Simulation summary

[r2SCAN] barium strontium ruthenium oxide (BaSrRu₂O₆) (Imm2, orthorhombic), -0.75% uniaxial deformation along [001]: electronic density of states near the Fermi level (within about 0.2 eV) = 0.244 states/eV per atom, spin polarisation of the electronic states near the Fermi level = -83.24 %, maximum atom-resolved spin moment = 1.406 Bohr magnetons, strain energy Es = 0.540 meV per atom, longitudinal stress in uniaxial tension (+) or compression (−) = -1.697 GPa
[PBEsol] Ti₂Fe₂Rh₂SiAl (P4̄m2, tetragonal), same cell size and shape as Ti₂Fe₂Rh₂GaAl: electronic density of states near the Fermi level (within about 0.2 eV) = 0.555 states/eV per atom, spin polarisation of the electronic states near the Fermi level = 66.19 %, Hill shear modulus = 69.39 GPa, VRH-averaged elastic modulus E = 187.4 GPa, elastic stiffness constant C11 = 325.9 GPa, elastic stiffness constant C12 = 113.0 GPa
[vdW-DF3-opt2] Sr3MoS6 (C2/m): electronic density of states near the Fermi level (within about 0.2 eV) = 0.312 states/eV per atom
[r2SCAN+D3(BJ)] ZrSeTe (C2/m): electronic density of states near the Fermi level (within about 0.2 eV) = 0.079 states/eV per atom, ΔE relative to P1 = -5.50 meV per atom
[r2SCAN] cubic Laves phase ZrMo₂: electronic density of states near the Fermi level (within about 0.2 eV) = 0.518 states/eV per atom, Hill shear modulus = 60.02 GPa, VRH-averaged elastic modulus E = 163.5 GPa, elastic stiffness constant C11 = 265.8 GPa, elastic stiffness constant C12 = 162.9 GPa, elastic stiffness constant C44 = 66.53 GPa [experiment: shear modulus 66.1 GPa (C15 Laves, polycrystal, sample with 5% Mo, corrected for porosity, ultrasonic pulse-echo)]
[PBEsol] AlGa (Cmcm) (remark: doubtful): electronic density of states near the Fermi level (within about 0.2 eV) = 0.527 states/eV per atom, Fermi velocity averaged over the Fermi surface = 10.52 10⁵ m/s
[LDA] Mg3Y2Co2 (Cmmm), +2.4% shear strain between [100] and [010]: electronic density of states near the Fermi level (within about 0.2 eV) = 0.812 states/eV per atom
[SOGGA] zirconium molybdenum nitride (Zr₄MoN₄) (I4/m, tetragonal): electronic density of states near the Fermi level (within about 0.2 eV) = 0.234 states/eV per atom
[rSCAN] niobium nitride (Nb₂N) (P4₂/mnm, tetragonal): electronic density of states near the Fermi level (within about 0.2 eV) = 0.702 states/eV per atom
[OFR2] Ir-Ag-Cu-Al compound IrAgCuAl₅ (P3m1, trigonal): electronic density of states near the Fermi level (within about 0.2 eV) = 0.327 states/eV per atom
[r2SCAN] tungsten manganese aluminum boride (WMn₂AlB₄) (Pmmm, orthorhombic): electronic density of states near the Fermi level (within about 0.2 eV) = 0.334 states/eV per atom, spin polarisation of the electronic states near the Fermi level = -37.73 %, Hill shear modulus = 159.2 GPa, VRH-averaged elastic modulus E = 388.8 GPa, maximum atom-resolved spin moment = 2.002 Bohr magnetons, Poisson's ratio νH in the Hill approximation = 0.221
[HSE06] Zr-Ti-Mo-Zn compound ZrTi₂MoZn₂ (Cmmm, orthorhombic), uniaxial [001] strain of +3%, laterally clamped: electronic density of states near the Fermi level (within about 0.2 eV) = 0.737 states/eV per atom, strain energy Es = 8.618 meV per atom, longitudinal stress in uniaxial tension (+) or compression (−) = 4.965 GPa
[r2SCAN] Co-Pt-Ni compound Co₄PtNi₄ (I4/mmm, tetragonal): electronic density of states near the Fermi level (within about 0.2 eV) = 0.840 states/eV per atom, spin polarisation of the electronic states near the Fermi level = -66.44 %, maximum atom-resolved spin moment = 1.961 Bohr magnetons
[HSE06] Sr4Al5Cd (Amm2): electronic density of states near the Fermi level (within about 0.2 eV) = 0.501 states/eV per atom
[LDA] Mo2NiCuAl4 (Amm2): electronic density of states near the Fermi level (within about 0.2 eV) = 0.615 states/eV per atom
[vdW-DF2] Hf3VN (C2/m): electronic density of states near the Fermi level (within about 0.2 eV) = 0.787 states/eV per atom
[r2SCAN] Ti-Cu-Ga compound TiCu₂Ga (Fm3̄m, cubic): electronic density of states near the Fermi level (within about 0.2 eV) = 0.389 states/eV per atom, Fermi velocity averaged over the Fermi surface = 5.395 10⁵ m/s, Hill shear modulus = 51.83 GPa, VRH-averaged elastic modulus E = 139.4 GPa, elastic stiffness constant C11 = 175.2 GPa, elastic stiffness constant C12 = 137.0 GPa
[vdW-DF3-opt1] NiAs-type VS, pressure: 7.5 GPa: electronic density of states near the Fermi level (within about 0.2 eV) = 0.693 states/eV per atom, Fermi velocity averaged over the Fermi surface = 3.862 10⁵ m/s
[r2SCAN] Pd-Cu compound PdCu (R3̄m, rhombohedral), pressure: 9 GPa: electronic density of states near the Fermi level (within about 0.2 eV) = 0.424 states/eV per atom, Fermi velocity averaged over the Fermi surface = 6.857 10⁵ m/s
[PBEsol] Nb-Ag compound Nb₂Ag (Cmmm, orthorhombic): electronic density of states near the Fermi level (within about 0.2 eV) = 0.911 states/eV per atom, Hill shear modulus = 52.14 GPa, VRH-averaged elastic modulus E = 141.8 GPa, Poisson's ratio νH in the Hill approximation = 0.360, longitudinal wave velocity of the polycrystalline aggregate = 5.020 km s⁻¹, transverse elastic wave velocity in the polycrystal = 2.349 km s⁻¹
[rev-vdW-DF2] nickel aluminum selenide (Ni₅AlSe₂) (I4/mmm, tetragonal), (001) biaxial strain, ε∥ = +2.25%, ε⊥ = 0: electronic density of states near the Fermi level (within about 0.2 eV) = 0.605 states/eV per atom, strain energy Es = 6.979 meV per atom, mean in-plane stress (negative in compression) = 3.307 GPa
[r2SCAN] LaVGeN (P4/nmm, tetragonal), same cell size and shape as LaNiGeN: electronic density of states near the Fermi level (within about 0.2 eV) = 0.519 states/eV per atom
[LAK] Sc-Hf-In compound ScHfIn₄ (F4̄3m, cubic): electronic density of states near the Fermi level (within about 0.2 eV) = 0.424 states/eV per atom
[PBEsol] Sc₂Hf₂CoIrCu₂ (P4̄m2, tetragonal), (100) biaxial strain, ε∥ = +4.5%, ε⊥ = 0: electronic density of states near the Fermi level (within about 0.2 eV) = 0.787 states/eV per atom, strain energy Es = 59.60 meV per atom, mean in-plane stress (negative in compression) = 11.97 GPa
[HSE12] manganese cobalt germanide (Mn₂CoGe) (P4/mmm, tetragonal) (remark: doubtful: it relaxed to a cell whose proportions differ from the given one's by over 8%): electronic density of states near the Fermi level (within about 0.2 eV) = 0.202 states/eV per atom, spin polarisation of the electronic states near the Fermi level = 14.31 %, maximum atom-resolved spin moment = 4.333 Bohr magnetons
[HSE06] Ir-Fe compound Ir₃Fe (P6₃/mmc, hexagonal) (remark: not the ground state): electronic density of states near the Fermi level (within about 0.2 eV) = 0.606 states/eV per atom, spin polarisation of the electronic states near the Fermi level = 20.44 %, maximum atom-resolved spin moment = 3.573 Bohr magnetons
[LDA] HfNb3CN2 (Imm2): electronic density of states near the Fermi level (within about 0.2 eV) = 0.450 states/eV per atom
[PBEsol] DyCuPb (P63mc): electronic density of states near the Fermi level (within about 0.2 eV) = 2.320 states/eV per atom, spin polarisation of the electronic states near the Fermi level = -91.04 %, maximum atom-resolved spin moment = 4.711 Bohr magnetons
[HSE06] La₂CuIrAs₂O₂ (P4̄m2, tetragonal), (001) in-plane biaxial strain of -4.5%: electronic density of states near the Fermi level (within about 0.2 eV) = 0.333 states/eV per atom
[PBEsol] zincblende MoN: electronic density of states near the Fermi level (within about 0.2 eV) = 1.029 states/eV per atom, Fermi velocity averaged over the Fermi surface = 3.891 10⁵ m/s, ΔE relative to P63/mmc = 410.4 meV per atom
[HSE06] hafnium indium nitride (Hf₂InN) (R3̄m, rhombohedral), +2% uniaxial deformation along [112̄0]: electronic density of states near the Fermi level (within about 0.2 eV) = 0.314 states/eV per atom, Fermi velocity averaged over the Fermi surface = 5.475 10⁵ m/s
[PBEsol] CoCuAs (F-43m): electronic density of states near the Fermi level (within about 0.2 eV) = 0.872 states/eV per atom, Fermi velocity averaged over the Fermi surface = 4.299 10⁵ m/s, Hill shear modulus = 32.51 GPa, VRH-averaged elastic modulus E = 91.23 GPa, elastic stiffness constant C11 = 180.2 GPa, elastic stiffness constant C12 = 145.1 GPa